DFT results

1. magnesium phosphide in P-3m1, No. 164: PET-OMAD-S (machine-learned potential) lowest optical phonon at the zone centre (negative if imaginary) 155.5 cm⁻¹
2. TiVMoN3 in P3m1, No. 156, at 1.5 GPa: PBEsol density of states within about 0.2 eV of the Fermi level 0.521 states/eV per atom
3. Fe2GaO4 in Imma, No. 74: PBE lattice constant a 5.833 Å, lattice constant b 6.031 Å, lattice constant c 8.520 Å, density 5.438 g/cm³, mean distance to the nearest neighbour 1.963 Å, shortest distance from O to its first shell of neighbours 1.905 Å
4. Cd2HgS3 in P3m1, No. 156: PET-MAD-S 1.6 (machine-learned potential) shear modulus (Hill average) 13.40 GPa, Young's modulus (Hill average) 37.35 GPa, elastic constant C11 82.55 GPa, elastic constant C12 49.97 GPa, elastic constant C13 43.84 GPa, elastic constant C33 85.91 GPa
5. CoPtGeSi in Pm, No. 6: MACE-MPA-0 (machine-learned potential) shear modulus (Hill average) 73.82 GPa, Young's modulus (Hill average) 193.7 GPa
6. Cu2Zn3O5 in Imm2: r2SCAN net magnetic moment 0.20 μB per atom
7. LiICl2 in R-3m, No. 166: PBE (remark: without LO-TO splitting) highest zone-center phonon frequency 433 cm⁻¹
8. ordered In0.4Al0.6Sb0.2As0.8 in Cm, No. 8: MACE-MPA-0 (machine-learned potential) bulk modulus 59 GPa
9. PbGe7 in P3m1, No. 156: PET-OMAD-S (machine-learned potential) volume 24.9 Å³ per atom
10. Na2SrV4O12 in P4/nbm, -3% uniaxial strain along [110]: PBEsol computed band gap 2.96 eV
11. Ta2CN in P4/nmm, +3% biaxial strain in the (100) plane, other dimensions held: SevenNet-0 (machine-learned potential) energy relative to the unstrained cell 36.68 meV/atom, mean in-plane stress, positive in tension 16.71 GPa
12. In3PNSb in Imm2, No. 44: MACE-MPA-0 (machine-learned potential) (remark: without LO-TO splitting) highest zone-center phonon frequency 383 cm⁻¹
13. ordered Ga0.5Al0.5N in I4_1/amd, No. 141: revPBE computed band gap 1.99 eV
14. Mg3Hg3Se2Te4 in P3m1, No. 156, on the lattice of Cd3Hg3Se2Te4: PET-MAD-S 1.6 (machine-learned potential) bulk modulus 36 GPa
15. SnAl2 in Immm, +0.8% biaxial strain in the (010) plane: PBE lattice constant a 3.100 Å, lattice constant b 3.935 Å, lattice constant c 10.32 Å, density 4.556 g/cm³, mean distance to the nearest neighbour 2.924 Å, shortest distance from Al to its first shell of neighbours 2.835 Å
16. V4Ir7Ge6 in Im-3m: PBE largest spin moment on one atom 1.810 μB
17. TaNbFe4In2 in R-3m, -1.2% biaxial strain in the (0001) plane: PBE (remark: doubtful) density of states within about 0.2 eV of the Fermi level 0.190 states/eV per atom
18. anti-CdI2-type silver subfluoride: PBE+SOC density of states within about 0.2 eV of the Fermi level 0.128 states/eV per atom
19. ordered CdS0.75Te0.25 in P3m1, No. 156, -2.4% biaxial strain in the (0001) plane: Stillinger-Weber (force field) lowest optical phonon at the zone centre (negative if imaginary) 49.28 cm⁻¹
20. TaMoN2 in P-6m2, No. 187: PBEsol bulk modulus 365 GPa
21. TaNb3C4 in Cmmm: PET-MAD-S 1.6 (machine-learned potential) formation energy -0.71 eV per atom
22. scandium tantalate in P-4m2, No. 115: GW (G0W0@PBE) computed smallest direct gap 4.353 eV
23. CdGa2Se4 in I-4, on the lattice of CdGa2S4: PBEsol mean distance to the nearest neighbour 2.397 Å, mean distance from the Se site to its 3 nearest neighbours 2.439 Å
24. ordered TiSi0.5Ge1.5 in P3m1, No. 156: PBE (remark: doubtful: the gap is so narrow that the bands may be crossed or inverted) computed band gap 0.13 eV